Simulation summary

compound, symmetry, case, method, remark, result
"initially bare α-Al2O3(1-102), after replacing 0.8 O per nm² by 2 Cl each", -, 1.22 nm² cell, r2SCAN+rVV10, -, mean QTAIM (Bader) atomic charge of added Cl bonded to 1 Al -0.85 e; mean Cl-Al bond length for added chlorine bonded to 1 Al 2.156 Å
originally bare wurtzite ZnO(10-10) on which O has been replaced by 2 Cl at 0.7 per nm², -, "recoil ejection of ZnCl from the surface, outward-normal kick to the whole ZnCl group incl. shared ligands, 2 Zn-O, 1 Zn-Cl and 1 Cl-Zn bonds to the surface, Zn 1.71 Å below the highest atom, 1.34 nm² cell, 0 K", r2SCAN molecular dynamics, not checked against measurements, "estimated residual outward kinetic energy of ZnCl₂ after escape, for a recoil energy of 8.061 eV 0.74 eV; estimated residual outward kinetic energy of ZnCl₂ after escape, for a recoil energy of 8.623 eV 1.08 eV"
a-InGaO (In:Ga = 2:1), -, "Ga atom (bonded to 6 O; to 5 O without the defect; 2.60 Å from the defect) at an O vacancy (charge +2; the missing O was bonded to 2 In and 2 Ga; nearest metals In at 1.8 Å, Ga at 2.1 Å, In at 2.2 Å, Ga at 2.6 Å and Ga at 3.4 Å)", r2SCAN, "not checked against measurements; a learned potential made the glass; includes a lasting rearrangement of the glass; without the cell's charged background, about 0.2 eV higher per unit of positive charge; with the core hole its sign may differ", "initial-state Ga 1s core-level binding energy shift relative to the Ga average in the defect-free film -0.10 eV; Ga 1s BE shift (initial state only, same atom, defective minus pristine) -0.20 eV"
cubic ZrN (zirconium nitride), "Fm-3m, no. 225", interstitial gallium (Gaᵢ), optB86b-vdW on r2SCAN geometries, not checked against measurements; it pushes an atom of N off its site, solution energy of Ga relative to bulk Ga 8.16 eV
a-InGaZnO (In:Ga:Zn = 1:3:6), -, "Zn atom (bonded to 4 O; to 5 O without the defect; 3.80 Å from the defect) at an O vacancy with one H 2.4 Å away (charge -1; as H on metal; the missing O was bonded to 2 In, 1 Ga and 1 Zn; the metals nearest to the vacant site are In at 1.7 Å, Ga at 1.9 Å, Zn at 2.3 Å, In at 2.6 Å and Zn at 3.4 Å)", r2SCAN, "not checked against measurements; a learned potential made the glass; it may ionize in a larger cell; metals trap two of the electrons, and in HSE06 such forms are almost never as stable as charge +1; without the cell's charged background, about 0.2 eV higher per unit of positive charge; with the core hole its sign may differ", "initial-state Zn 1s core-level binding energy shift relative to the Zn average in the defect-free film -0.54 eV; Zn 1s BE shift (initial state only, same atom, defective minus pristine) -0.13 eV"
AlN (aluminum nitride), -, "zinc–lithium complex (ZnAl–LiAl), most stable configuration of each charge state", DD-r2SCAN, not checked against measurements, "relaxation volume in charge state -1 with the Fermi level at the valence band maximum 8.1 Å^3; relaxation volume ΔV_rel of the -1 charge state, Fermi energy at the conduction band edge 1.1 Å^3; dE_f/dε_∥ ((001) biaxial strain, tension positive, charge state -1, EF = E_VBM) -308 meV/%; dE_f/dε for uniaxial stress ∥ [100] (ε > 0 in tension, q = -1, EF = E_VBM, min. over orientations) -130 meV/%; max. dE_f/dε over orientations (uniaxial stress ∥ [100], tensile ε > 0, q = -1, EF = E_VBM) -99 meV/%"
the reaction HCOOH* → HCOO* + H* on Rh(211) precovered with 2.8 CH2CHCH2 per nm², -, 1.07 nm² cell, r2SCAN+rVV10//rev-vdW-DF2, not checked against measurements; the slab's lower magnetic state isn't used, "reaction energy relative to isolated adsorbed species, without coadsorbate interactions -0.96 eV"
hexagonal Os (osmium), "P6₃/mmc, no. 194", "(0001)[1-100] shear loading, all other σij = 0", r2SCAN, -, energy increase ΔE relative to the unsheared crystal at 1.4% shear strain 2.4 meV atom⁻¹; energy increase ΔE relative to the unsheared crystal at 3.5% shear strain 14.7 meV atom⁻¹; energy increase ΔE relative to the unsheared crystal at 7% shear strain 57.1 meV atom⁻¹; energy increase ΔE relative to the unsheared crystal at 10.5% shear strain 121.8 meV atom⁻¹; energy increase ΔE relative to the unsheared crystal at 12.2% shear strain 159.0 meV atom⁻¹; energy increase ΔE relative to the unsheared crystal at 14% shear strain 196.4 meV atom⁻¹
H-loss channel forming BH(NiPr₂)⁻ in DEA to gaseous BH₂(NiPr₂), -, -, PBE0-D3(BJ)//ωB97X-D3(BJ), not checked against measurements, 0 K thermochemical limit for the reaction 4.45 eV
beta-gallium(III) oxide, "C2/m, no. 12", "carbon–carbon complex (CO–CO), defect charge +1, S = 1/2, O positions (3 × Ga, d_avg = 1.91 Å) and (3 × Ga, d_avg = 1.91 Å), approx. point symmetry -1 (Ci)", PBEsol on HSE06 geometries, -, total net spin on carbon atoms 0.44 electrons; total net spin on gallium atoms 0.31 electrons; total net spin on oxygen atoms 0.25 electrons
α-cristobalite SiO2(101) with 4.9 single silanols per nm², -, "etch step (*O)2GeF2 + HF(g) + H2O(g) → (*O)GeF3 + *OH + H2O(g) (HF breaking the Ge-O back bond, with H2O as the proton's relay; once the site has reacted with 1 HF; Ge in place of the reacting Si atom), 1.63 nm² cell", HSE06-D3(BJ)//r2SCAN+rVV10 with a ωB97M-V cluster correction, r2SCAN+rVV10 missed its lab check on barriers; the saddle may be that of another motion, "activation energy Ea with respect to the adsorbed reactant state 0.87 eV; TS energy relative to isolated reactants -0.48 eV; Ea,rev (from an intermediate) 0.56 eV; effective activation energy Ea,eff (largest rise from any state to any subsequent state, desorption included) 1.15 eV"
interstitial Sn in organosilicate glass (SiCOH) with a methyl-to-Si ratio of 1, -, averaged over cells with only the lowest-energy site of each counted, DD-PBE0 on r2SCAN geometries, not checked against measurements; the glass is a bond-switching model, trap level Et − Ev (2+/+) 3.77 eV; trap level Et − Ev (+/0) 4.67 eV
gaseous ZnCl(iPr-amd), -, "name: chloro(N,N'-diisopropylacetamidinato)zinc", G0W0@ωB97X-D3(BJ)//ωB97X-D3(BJ), not checked against measurements, "IE of occupied level 8, numbered from the top with degenerate levels merged 12.3 eV; IE of occupied level 9, numbered from the top with degenerate levels merged 12.7 eV; IE of occupied level 10, numbered from the top with degenerate levels merged 12.8 eV; IE of occupied level 11, numbered from the top with degenerate levels merged 13.1 eV; IE of occupied level 12, numbered from the top with degenerate levels merged 13.8 eV; IE of occupied level 13, numbered from the top with degenerate levels merged 14.4 eV"
a-GaZnO (Ga:Zn = 5:1), -, "Ga atom (bonded to 5 O; 3.34 Å from the defect) at an O vacancy (charge +2; the missing O was bonded to 2 Ga and 1 Zn; nearest metals Zn at 2.2 Å, Ga at 2.4 Å, Ga at 2.9 Å, Zn at 3.3 Å and Ga at 3.3 Å)", r2SCAN, "not checked against measurements; a learned potential made the glass; includes a lasting rearrangement of the glass; without the cell's charged background, about 0.2 eV higher per unit of positive charge; with the core hole its sign may differ", "initial-state Ga 1s core-level binding energy shift relative to the Ga average in the defect-free film -0.48 eV; Ga 1s BE shift (initial state only, same atom, defective minus pristine) -0.08 eV"
the reactant complex of the gas-phase ligand exchange Al(CH3)2Cl + SiH2I2 → Al(CH3)ClI + SiH2ICH3, -, singlet, PBE0-D3(BJ)//ωB97X-D3(BJ), not checked against measurements, ΔH_298 with respect to the isolated reactants -35.6 kJ mol⁻¹
a-InGaO (In:Ga = 1:1), -, "Ga atom (bonded to 4 O; 3.56 Å from the defect) at an O vacancy (charge +2; the missing O was bonded to 4 In; nearest metals In at 2.1 Å, In at 2.2 Å, In at 2.2 Å, In at 2.2 Å and Ga at 3.4 Å)", HSE06 on r2SCAN geometries, such values missed their lab check; a learned potential made the glass, ⁷¹Ga C_Q 30.6 MHz